DFT results

At the r2SCAN level, MgCo<sub>6</sub>Si<sub>6</sub> [P6/mmm, no. 191] shows a calculated bandgap of 0.00 eV.
According to HSE06, CsVN<sub>2</sub> [Fd-3m, no. 227] has a calculated bandgap of 1.28 eV.